DFT results

LAK on r2SCAN geometries run on amorphous InGaZnO4, Zn atom (neighbours O at 1.93, 1.97, 2.05 and 2.11 Å; H at 1.73 Å; nearest metal In at 3.16 Å; 1.73 Å from the defect) at interstitial H (charge 0; as H on metal; nearest metals Zn at 1.7 Å, Zn at 2.7 Å, Zn at 2.8 Å, Ga at 2.9 Å and Zn at 3.0 Å) (remark: a learned potential made the glass; this form is never the stable one in HSE06) finished: spin-up minus spin-down s-electron count in the atomic PAW sphere = -0.001 electrons, α minus β p-electron population in the atom's PAW sphere = 0.006 electrons, d contribution to the atomic spin moment inside the PAW sphere = 0.089 electrons
r2SCAN run on a-In–Ga–Zn–O with cation ratio In:Ga:Zn = 1:3:2, O atom (neighbours Ga at 1.84 Å (which has 4 O), In at 2.12 Å (5 O), In at 2.30 Å (5 O); 2.86 Å from the defect) at an O vacancy (charge +1; the missing O was bonded to 2 In, 1 Ga and 1 Zn; nearest metals In at 1.7 Å, Ga at 1.8 Å, Zn at 2.6 Å, In at 2.6 Å and Ga at 3.7 Å) (remark: a learned potential made the glass; this form is never the stable one in HSE06) finished: spin-up minus spin-down s-electron count in the atomic PAW sphere = 0.004 electrons, α minus β p-electron population in the atom's PAW sphere = 0.056 electrons
HSE06 on r2SCAN geometries run on amorphous Ga2O3, O atom (neighbours Ga at 1.82 Å (which has 4 O), Ga at 1.92 Å (5 O), Ga at 1.93 Å (6 O); 2.81 Å from the defect) at an O vacancy (charge +1; the missing O was bonded to 3 Ga; nearest metals Ga at 1.9 Å, Ga at 2.0 Å, Ga at 2.2 Å, Ga at 3.1 Å and Ga at 3.3 Å) (remark: a learned potential made the glass; this form is never the stable one in HSE06) finished: spin-up minus spin-down s-electron count in the atomic PAW sphere = 0.005 electrons, α minus β p-electron population in the atom's PAW sphere = 0.039 electrons
LAK on r2SCAN geometries run on a-In–Ga–Zn–O with cation ratio In:Ga:Zn = 1:3:6, H atom (neighbours Zn at 1.76 Å (which has 4 O), Zn at 1.81 Å (3 O), Zn at 2.11 Å (4 O); nearest O at 2.32 and 2.52 Å) with the most spin in its sphere at interstitial H (charge 0; as H on metal; nearest metals Zn at 1.8 Å, Zn at 1.8 Å, Zn at 2.1 Å, Zn at 2.4 Å and Ga at 3.0 Å) (remark: a learned potential made the glass; the structure isn't a minimum in HSE06; this form is never the stable one in HSE06) finished: spin-up minus spin-down s-electron count in the atomic PAW sphere = 0.142 electrons
r2SCAN run on a-GaZnO (Ga:Zn = 5:1), Ga atom (neighbours O at 1.81, 1.84, 1.85 and 1.91 Å; H at 2.04 Å; nearest metal Zn at 3.04 Å; 2.04 Å from the defect) at interstitial H (charge 0; as H on metal; nearest metals Ga at 2.0 Å, Ga at 2.1 Å, Ga at 2.3 Å, Ga at 2.5 Å and Ga at 3.0 Å) (remark: a learned potential made the glass; this form is never the stable one in HSE06) finished: spin-up minus spin-down s-electron count in the atomic PAW sphere = -0.007 electrons, α minus β p-electron population in the atom's PAW sphere = -0.006 electrons, d contribution to the atomic spin moment inside the PAW sphere = 0.010 electrons
LAK on r2SCAN geometries run on a-In–Ga–Zn–O with cation ratio In:Ga:Zn = 1:1:4, Zn atom (neighbours O at 1.91, 1.94, 1.97 and 2.08 Å; nearest metal Zn at 2.92 Å; 3.63 Å from the defect) at interstitial H (charge 0; as H on metal; nearest metals Zn at 1.8 Å, Zn at 1.9 Å, Zn at 2.9 Å, Zn at 2.9 Å and Ga at 3.2 Å) (remark: a learned potential made the glass; this form is never the stable one in HSE06) finished: spin-up minus spin-down s-electron count in the atomic PAW sphere = -0.001 electrons, α minus β p-electron population in the atom's PAW sphere = 0.000 electrons, d contribution to the atomic spin moment inside the PAW sphere = 0.009 electrons
r2SCAN run on a-GaZnO (Ga:Zn = 1:1), Ga atom (neighbours O at 1.85, 1.86, 1.87 and 1.88 Å; nearest metal Zn at 3.00 Å; 4.25 Å from the defect) at an O vacancy (charge +1; the missing O was bonded to 2 Ga and 2 Zn; nearest metals Ga at 1.7 Å, Zn at 2.0 Å, Ga at 2.5 Å, Zn at 2.7 Å and Zn at 2.9 Å) (remark: a learned potential made the glass; this form is never the stable one in HSE06) finished: spin-up minus spin-down s-electron count in the atomic PAW sphere = 0.006 electrons, α minus β p-electron population in the atom's PAW sphere = 0.006 electrons, d contribution to the atomic spin moment inside the PAW sphere = 0.001 electrons